Q: What does HSE06 on r2SCAN+rVV10 geometries give for polar orthorhombic (Pca2_1) ZrO2, Ge on 6.25% of cation sites, uncompensated O vacancies on 3.12% of O sites (stress-free, one quasi-random Zr30Ge2O62 cell) (remark: not checked against measurements)?
A: The calculated band gap (counting any defect levels) is 3.61 eV.

Q: What does r²SCAN give for a ruthenium atom occupying a hafnium lattice site in monoclinic HfO2 [No. 14] (in its lowest form at each charge) (remark: the supercell may bias an open shell's anisotropy; not checked against measurements)?
A: The lowest principal value of the defect elastic dipole, q = +1, Fermi energy at the valence-band maximum (expansion positive) is -12.1 eV, the middle principal elastic dipole moment at charge +1, Fermi level at VBM (sign convention: positive expands the crystal) is -2.8 eV and the P_max(q = +1, EF = E_VBM), largest eigenvalue of the elastic dipole tensor (positive = expansion) is 3.2 eV.

Q: What does HSE06//r2SCAN+rVV10 give for the reaction O(surface) + 2 HF(g) → 2 F(surface) + H2O(g) on initially clean anatase TiO2(101) after substitution of 2.6 O atoms per nm², each by 2 F (1.16 nm² cell) (remark: not checked against measurements)?
A: The ΔEr averaged over coverage from 0 to this value is -1.33 eV and the incremental reaction energy, averaged from 1.7 per nm² up to this coverage is -1.29 eV.

Task: estimate the ωB97M-V//r2SCAN+rVV10 result for H2O on C(111):H (diamond, one H per topmost C) (coverage 1.14 per nm², intact) (remark: not checked against measurements).
Answer: adsorption energy (negative if bound) -0.12 eV

Task: estimate the rev-vdW-DF2 on r2SCAN+rVV10 geometries result for the reaction Si-Si + HF → Si-F + H-Si of one molecule with one Si-Si bond in hydrogenated amorphous silicon carbide (a-SiC:H, 42 at.% H, Si40C44H60 cell) (mean over 3 typical bonds) (remark: barely checked against measurements; the glass is a bond-switching model; probably about 0.2 eV too low, to judge by coupled cluster on molecules; many such bonds gave no path; at some sites the attacked bond doesn't fully break).
Answer: TS energy (relative to the isolated molecule and bare glass) 1.62 eV and barrier height from the molecule's lowest-energy configuration adjacent to the bond 1.99 eV

Task: estimate the r2SCAN+rVV10//rev-vdW-DF2 result for the reaction Rh(CH2CHCH2)(CO)2(g) + AlI3(g) + 1/2 H2(g) → RhAl(s) + CH3CHCH2(g) + 2 CO(g) + 3/2 I2(g) (remark: this method missed its lab check, putting depositions too far uphill).
Answer: electronic contribution to the reaction energy 1.37 eV, thermodynamic driving force as ΔG of reaction at 200 °C, each gas at 1 bar 0.12 eV, thermodynamic driving force as ΔG of reaction at 300 °C, each gas at 1 bar -0.14 eV and thermodynamic driving force as ΔG of reaction at 400 °C, each gas at 1 bar -0.39 eV

Q: What does r2SCAN+rVV10//rev-vdW-DF2 give for the elementary step CH3CH2CH2CH* → CH3CH2CH2C* + H* at the N/Ti-terminated (100) surface of TiN (remark: the same calculation in rev-vdW-DF2 missed its lab check)?
A: The energy barrier for the surface reaction from the adsorbed initial state is 1.16 eV.

Task: estimate the RPBE ΔSCF on r2SCAN+rVV10 geometries result for a C atom (in CO; bonded to O, and to 3 Rh of the surface) of reacted COS (split into CO (on Rh) and S (on Rh)) on bare Rh(111) surface (coverage 1.01 per nm²) (remark: not checked against measurements; other products may be lower).
Answer: C 1s core-electron binding energy shift (ΔCEBE) from the C with bonded neighbours O and S in COS vapour, once the pre-adsorption work function is added to the surface value -4.87 eV

Q: What does HSE give for O vacancy with added N near the amorphous Al2O3/amorphous InGa3Zn2O8 interface (0.4 Å into the amorphous Al2O3 from interface 2) (remark: one site in one model; shallow levels aren't counted; includes a wider rearrangement of the stack)?
A: The stable charge state at the VBM of amorphous InGa3Zn2O8 is 4 e and the stable charge state at the CBM of amorphous InGa3Zn2O8 is -1 e.

Q: What does RPBE ΔSCF on r2SCAN+rVV10 geometries give for a surface O atom (bonded to Ir, and to C of the adsorbate; 0.8 Å above the adsorbate-free surface's top heavy atom) beside intact adsorbed CF3COOH on Ir(111), with a quarter layer of O in fcc hollows (2×2) (coverage 0.98 per nm²) (remark: its lab check passed, but had no case like this; at best metastable, as a reacted form is lower; a bond of the surface opens)?
A: The Fermi-referenced O 1s XPS binding energy calibrated to a single measured peak is 530.38 eV.

Task: estimate the r2SCAN+rVV10 result for Ru(EtCp)2 adsorbed on fluorinated β-Ga2O3(010), with 2.9 terminal F and 8.7 bridging F per nm² (coverage 0.73 per nm², intact) (remark: the surface is metastable, as it has a lower form; a bond of the surface opens).
Answer: min. d(Ru–Ga), adsorbate Ru to surface Ga 2.61 Å, largest change in Ru–C bond distance upon adsorption 0.051 Å and largest change in C-C bond length on adsorption -0.015 Å

Task: estimate the ωB97M-V//ωB97X-D3(BJ) result for the pre-reactive complex for WCl5 + SiH3NHSiH3 → W(N(SiH3)2)Cl4 + HCl (gas phase) (doublet; second reactant: a molecular model of an imide bridge; surface modeled: silicon nitride) (remark: not checked against measurements; strong spin-orbit coupling is left out).
Answer: enthalpy relative to the separated reactants at 298 K -77.3 kJ/mol